According to rMS-RPBEl, Y substituting for vanadium in ilmenite-type CuO3V (R-3, no. 148) (substitution level 1/8) has a total magnetic moment per cell of 2 Bohr magnetons and a max. atomic spin moment m_s of 0.393 Bohr magnetons.

At the TM level, neutral antisite vanadium on the W sublattice in NbO10VW2 (P4mm, no. 99) (calculated in a cell of 28 atoms) (remark: doubtful: the moment doesn't fit the electron count, so bands are partly filled on this k-mesh) shows a total magnetic moment per cell of 1.105 Bohr magnetons and a max. atomic spin moment m_s of 0.794 Bohr magnetons.

At the DFT-LDA level, Sc substituting for Zn in 2H-SeZn (substitution level 1/24) (remark: doubtful: the moment doesn't fit the electron count, so bands are partly filled on this k-mesh) shows a total magnetic moment per cell of 0.662 Bohr magnetons and a max. atomic spin moment m_s of 0.356 Bohr magnetons.

According to r²SCAN, neutral antisite Ag on the Se sublattice in AgGaSe2 (P-4m2, no. 115) (calculated in a cell of 32 atoms) (remark: doubtful: the moment doesn't fit the electron count, so bands are partly filled on this k-mesh) has a total magnetic moment per cell of 0.778 Bohr magnetons and a max. atomic spin moment m_s of 0.092 Bohr magnetons.

According to HSE, As substituting for Ni in ilmenite-type NiO3Ti (substitution level 1/8) (remark: not the ground state) has a total magnetic moment per cell of 13 Bohr magnetons and a max. atomic spin moment m_s of 1.731 Bohr magnetons.

At the HSEsol level, a neutral Ni-site vacancy (site 2 of 3) in Ni5Si (Cmmm, no. 65) (calculated in a cell of 36 atoms) (remark: doubtful) shows a total magnetic moment per cell of 17.2 Bohr magnetons.

At the r2SCAN+D3(BJ) level, P substituting for Se (site 2 of 5) in In7GaTe3Se5 (P3m1) (1 in 15) (remark: doubtful: the moment doesn't fit the electron count, so bands are partly filled on this k-mesh) shows a total magnetic moment per cell of 0.556 Bohr magnetons and a max. atomic spin moment m_s of 0.131 Bohr magnetons.

At the r²SCAN level, Cs substituting for Ba in Ba2LaO6Ta (R-3, no. 148) (Cs doping level: 7.14%) shows a total magnetic moment per cell of 0.999 Bohr magnetons and a max. atomic spin moment m_s of 0.039 Bohr magnetons.

According to r2SCAN+D3(BJ)-ATM, Cd substituting for Sc in thortveitite-type Ge2O7Sc2 (C2/m, no. 12) (substitution level 1/6) has a total magnetic moment per cell of 1 Bohr magnetons and a max. atomic spin moment m_s of 0.155 Bohr magnetons.

At the r2SCAN+rVV10 level, Cl substituting for S in F5KN2O2S (P2_1/m, no. 11) (substitution level 1/4) shows a total magnetic moment per cell of 1 Bohr magnetons and a max. atomic spin moment m_s of 0.382 Bohr magnetons.

According to DFT-LDA, W substituting for Nb in Co8Nb2TaTi (P-4m2, no. 115) (substitution level 1/4) (remark: doubtful) has a total magnetic moment per cell of 0.009 Bohr magnetons.

According to GGA-PBEsol, Ir substituting for Ca in titanite-type CaGe2O5 (C2/c) (1 in 4) has a total magnetic moment per cell of 1 Bohr magnetons and a max. atomic spin moment m_s of 0.546 Bohr magnetons.

At the GGA-PBEsol level, a neutral Cd vacancy in BeCdSe2 (I-42d) (32-atom cell) (remark: doubtful: the moment doesn't fit the electron count, so bands are partly filled on this k-mesh) shows a total magnetic moment per cell of 1.185 Bohr magnetons and a max. atomic spin moment m_s of 0.122 Bohr magnetons.

At the r2SCAN+D3(BJ)+SOC level, Ru substituting for Si in CdI2-type SiS2 (P-3m1) (1 in 9) shows a total magnetic moment per cell of 1.98 Bohr magnetons, a max. atomic spin moment m_s of 1.222 Bohr magnetons and a largest absolute orbital contribution to an atom's magnetic moment of 0.145 Bohr magnetons.

According to r²SCAN, Pt substituting for Mg (site 2 of 2) in Mg2SiO4 (P-3m1) (6.25% Pt) has a total magnetic moment per cell of 2 Bohr magnetons and a max. atomic spin moment m_s of 1.300 Bohr magnetons.

According to SOGGA, Sr substituting for Y in LaO3Y (R-3, no. 148) (substitution level 1/6) has a total magnetic moment per cell of 0.964 Bohr magnetons and a max. atomic spin moment m_s of 0.113 Bohr magnetons.

At the r2SCAN+rVV10 level, a neutral Tl interstitial in Tl3CoCl5 (I4/mcm) (36-atom cell) shows a total magnetic moment per cell of 11 Bohr magnetons and a max. atomic spin moment m_s of 2.429 Bohr magnetons.

At the r²SCAN level, Au substituting for Cd in ordered Cd0.5Hg0.5Te (I-42d, no. 122) (substitution level 1/8) (remark: doubtful) shows a total magnetic moment per cell of 0.250 Bohr magnetons and a max. atomic spin moment m_s of 0.038 Bohr magnetons.

According to r²SCAN, N substituting for S (8-fold site) in HgRb6S4 (P6_3mc, no. 186) (substitution level 1/16) has a total magnetic moment per cell of 1 Bohr magnetons and a max. atomic spin moment m_s of 0.809 Bohr magnetons.

At the DD-PBE0 level, As substituting for S (site 1 of 5) in Cd5S5SeZn (Cm, no. 8) (As doping level: 10%) (remark: doubtful) shows a total magnetic moment per cell of 0.500 Bohr magnetons and a max. atomic spin moment m_s of 0.141 Bohr magnetons.

According to r²SCAN, Cu substituting for Mg in GeLa2MgO6 (R-3, no. 148) (substitution level 1/4) has a total magnetic moment per cell of 1 Bohr magnetons.

According to r²SCAN, Hf substituting for Li in trigonal LiNbO3 (substitution level 1/8) has a total magnetic moment per cell of 3 Bohr magnetons and a max. atomic spin moment m_s of 0.261 Bohr magnetons.

At the r²SCAN level, a neutral Ca interstitial in AsCaMg2P (P3m1, no. 156) (calculated in a cell of 30 atoms) (remark: doubtful: the moment doesn't fit the electron count, so bands are partly filled on this k-mesh) shows a total magnetic moment per cell of 0.669 Bohr magnetons and a max. atomic spin moment m_s of 0.042 Bohr magnetons.

According to optB86b-vdW, Re substituting for Si in beta-cristobalite SiO2 (I-42d) (1 in 16) has a total magnetic moment per cell of 1 Bohr magnetons and a max. atomic spin moment m_s of 0.779 Bohr magnetons.